r2SCAN+SOC gives SrTl₂CsCl₅ (Immm, No. 71) a spin-splitting energy ΔE (VB) of 0.00 meV, a spin-splitting parameter α of the valence band of 0.00 eV Å, a conduction-band spin splitting Δ_c of 0.00 meV and a conduction band spin splitting parameter α_c of 0.00 eV Å.
DFT (r2SCAN) predicts that Rh₂CaB₂ (I4/mmm, No. 139) has a shortest Rh–B bond length of 2.10 angstrom and a shortest Ca–Rh bond length of 3.12 angstrom.
DFT (r2SCAN) predicts that CaRhPdGa2 (I-4m2) has a bare conduction-electron plasma energy E_p of 4.83 eV, a lowest principal unscreened plasma frequency of 4.38 eV, a lowest plasmon excitation energy of 13.01 eV, a quasi-static Q_LSPR (−ε_1/ε_2) at 633 nm of 0.30, a total solar absorptance of an opaque surface of 38 % and a daylight transmittance of a 10 nm film of 28 %.
DFT (r2SCAN) predicts that Bi₃In₁₂Zn (P4/mmm, No. 123) has an energy width ΔE of the hyperbolic window of 0.00 eV and an average interband contribution to Im(ε) in the 800–2500 nm range of 91.
r2SCAN+rVV10 predicts that TcCuKCl₆ (P3̄1c, No. 163) has a m_e* (DOS) of 8.1 m_e, an effective density of states for electrons at T = 300 K of 5.8e+20 per cm³, an energy separation to the next conduction band of the same spin of 0.00 eV, a valence-band hole effective mass of 32 m_e, a m_h* (DOS) of 14 m_e and an effective DOS N_v (T = 300 K) of 1.4e+21 per cm³.
r2SCAN+rVV10 gives Sc₃Br₇Cl (Cm, No. 8) a Sc 3d electron count per atom (filled states) of 1.6, a Br 4p electron count per atom (filled states) of 5.4, a Br 4p-band center vs. E_F (occupied states) of -4.58 eV, a Cl 3p electron count per atom (filled states) of 5.4 and a Cl 3p-band center vs. E_F (occupied states) of -6.33 eV.
r2SCAN+rVV10 predicts that CrMgKSe₃ (P2₁/m, No. 11) has a μ_0M of 0.23 T.
DFT (r2SCAN) gives RuYb₂B₆ (Pbam, No. 55) an E_f of -0.6 eV per atom.
DFT (r2SCAN) gives NpNiLiS₃ (P2₁/m, No. 11) a V/N of 21 Å³/atom.
DFT (r2SCAN) predicts that Au₃Sb₂ (Ibam, No. 72) has a lightness in the CIE L*a*b* color space of 87, a CIE 1976 a* coordinate of -2, a CIE b* of 4 and a chroma C* of 4.
DFT (r2SCAN) predicts that Ga₃Cr (P4₂/mnm, No. 136) has a m_e* (DOS) of 1.3 m_e, an effective density of states for electrons at T = 300 K of 3.8e+19 per cm³, a spacing of the two lowest CBs of 0.00 eV, a valence-band hole effective mass of 0.72 m_e, a m_h* (DOS) of 2.2 m_e and an effective DOS N_v (T = 300 K) of 8e+19 per cm³.
r2SCAN+rVV10 predicts that Zn₂Ca₃Sb₄ (C2/m, No. 12) has a volume-specific absorption cross-section σ_abs/V of a small sphere in H₂O (400–700 nm) of 6.3 μm²/μm³ and a volume-specific absorption cross-section σ_abs/V of a small sphere in H₂O (700–1350 nm) of 1.9 μm²/μm³.
r2SCAN+rVV10 shifted to the HSE06 gap gives PtAu2F6 (P21/c) a n(589 nm) at 32° from c of 2.00, a real part of the refractive index for E ∥ b at 589 nm of 3.18 and a refractive index n at 40° from [100] (λ = 589 nm) of 3.24.
DFT (r2SCAN) predicts that Zr3RhAl3Si2 (P-62m) has a bulk modulus B of 146 GPa.
DFT (r2SCAN) gives Ca2InSi2 (P4/mbm) a V/N of 23 Å³/atom.
DFT (r2SCAN) gives Fe2Rh3Si (Cmmm) a Fe 3d electron count per atom (filled states) of 6.4, a Fe 3d-band center vs. E_F (occupied states) of -3.79 eV, a Rh 4d electron count per atom (filled states) of 8.4, a Rh 4d-band center vs. E_F (occupied states) of -3.33 eV, a Si 3p electron count per atom (filled states) of 2.8 and a Si 3p-band center vs. E_F (occupied states) of -5.21 eV.